First-principles data

* GaPd₅Mg₄ (space group #123): r2SCAN bulk modulus 112 GPa
* RuMnTa₂ (space group #123): r2SCAN bulk modulus 265 GPa